(100)-oriented In2AlN2As surface (Imm2), 3.7 Å film by DFT (PBEsol) -> surface energy γ 0.7 J m⁻²
(100)-oriented Nb3Al8 surface (C2/m), 13.8 Å film by vdW-DF2 (remark: doubtful: it includes the strain energy of another functional's geometry) -> surface energy γ 1.6 J m⁻²
TiSi3C4 (Cm), (010) surface, 7.8 Å film by hybrid DFT (HSE06) -> surface energy γ 2.3 J m⁻²
(100)-oriented La2Ni2Sn surface (P4/mbm), 11.2 Å film by optB86b-vdW (remark: doubtful: it includes the strain energy of another functional's geometry) -> surface energy γ 1.3 J m⁻²
(110)-oriented Au4Cu5Zn surface (C2/m), 11.2 Å film by r2SCAN+SOC (remark: doubtful: it includes the strain energy of another functional's geometry) -> surface energy γ 1.4 J m⁻²
SrCuGaN (P4/nmm), (100) surface, 15.0 Å film by DFT-LDA (remark: doubtful: it includes the strain energy of another functional's geometry) -> surface energy γ 1.1 J m⁻²
(010)-oriented Ti4MoBi surface (C2/m), 6.8 Å film by DFT (PBEsol) -> surface energy γ 2.0 J m⁻²
(100)-oriented Cs2ZnSnTe4 surface (I-42m), 4.5 Å film by r2SCAN+SOC (remark: doubtful: it includes the strain energy of another functional's geometry) -> surface energy γ 0.2 J m⁻²
(10-10)-oriented Nb3V3Pt2 surface (R32), 8.1 Å film by hybrid DFT (HSE06) (remark: doubtful: it includes the strain energy of another functional's geometry) -> surface energy γ 2.8 J m⁻²
(010)-oriented InGaPAs surface (Pmm2), 10.2 Å film by DFT (r2SCAN) -> surface energy γ 0.7 J m⁻²
(10-11)-oriented Li2SrAg2P2 surface (R-3m), 11.0 Å film by hybrid DFT (HSE06) (remark: doubtful: it includes the strain energy of another functional's geometry) -> surface energy γ 1.0 J m⁻²
(001)-oriented LaSbO4 surface (I4_1/a), 11.6 Å film by DFT (PBEsol) -> surface energy γ 0.8 J m⁻²
(110)-oriented Heusler MnRu2Sn surface, 6.5 Å film by DFT (PBEsol) (remark: not the ground state) -> surface energy γ 2.1 J m⁻²
(110)-oriented ScHfZn2 surface (P4/mmm), 4.6 Å film by SevenNet-l3i5 (machine-learned potential) -> surface energy γ 1.1 J m⁻²
(100)-oriented Np2Ni2In surface (P4/mbm), 3.5 Å film by vdW-DF2 (remark: not the ground state; doubtful: it includes the strain energy of another functional's geometry) -> surface energy γ 0.8 J m⁻²
Ag2GeSTe2 (Cmc21), (100) surface, 19.5 Å film by r2SCAN+SOC (remark: doubtful: it includes the strain energy of another functional's geometry) -> surface energy γ 0.1 J m⁻²
(100)-oriented YPd2Si surface (Pnma), 3.6 Å film by DFT (r2SCAN) -> surface energy γ 1.6 J m⁻²
(010)-oriented Sr3Al2Si2 surface (Immm), 9.5 Å film by HSEsol (remark: doubtful: it includes the strain energy of another functional's geometry) -> surface energy γ 0.9 J m⁻²
Ru4Ir4Co (I4/mmm), (110) surface, 11.3 Å film by vdW-DF2 (remark: doubtful: it includes the strain energy of another functional's geometry) -> surface energy γ 2.4 J m⁻²
(11-20)-oriented YMn2Si surface (R3m), 7.7 Å film by DFT (PBEsol) (remark: doubtful) -> surface energy γ 2.1 J m⁻²
(11-20)-oriented CrAlF6 surface (R-3), 5.0 Å film by DFT (r2SCAN) -> surface energy γ 1.1 J m⁻²
(10-10)-oriented Sr2Pt3Zn6 surface (P-62m), 13.3 Å film by SG4 (remark: doubtful: it includes the strain energy of another functional's geometry) -> surface energy γ 1.0 J m⁻²
(10-10)-oriented PdNiSn2 surface (P-3m1), 6.9 Å film by DFT (r2SCAN) -> surface energy γ 1.1 J m⁻²
(10-10)-oriented TiNb2Ru3 surface (P-3m1), 7.6 Å film by DFT (r2SCAN) -> surface energy γ 2.4 J m⁻²
(100)-oriented V8Mo surface (I4/mmm), 8.9 Å film by SevenNet-0 (machine-learned potential) -> surface energy γ 3.0 J m⁻²
Cd2HgS2Te (I-4m2), (100) surface, 10.8 Å film by r2SCAN+D4 -> surface energy γ 0.4 J m⁻²
Pb5HgTe6 (C2/m), (010) surface, 13.5 Å film by PET-MAD-S 1.6 (machine-learned potential) -> surface energy γ 0.2 J m⁻²
Rh3CuGa4 (I4/mmm), (100) surface, 4.0 Å film by DFT (PBEsol) -> surface energy γ 1.5 J m⁻²
Sc2InN (P63/mmc), (10-10) surface, 11.2 Å film by PET-MAD-S 1.6 (machine-learned potential) -> surface energy γ 1.7 J m⁻²
(001)-oriented YAu2 surface (I4/mmm), 13.4 Å film by hybrid DFT (HSE06) (remark: doubtful: it includes the strain energy of another functional's geometry) -> surface energy γ 1.4 J m⁻²
(100)-oriented ordered Sr0.5Ca0.5Te2 surface (P4/nbm), 13.7 Å film by DFT (r2SCAN) -> surface energy γ 0.4 J m⁻²
(100)-oriented Y3ZnN surface (Cmcm), 7.0 Å film by hybrid DFT (HSE06) (remark: doubtful: it includes the strain energy of another functional's geometry) -> surface energy γ 1.1 J m⁻²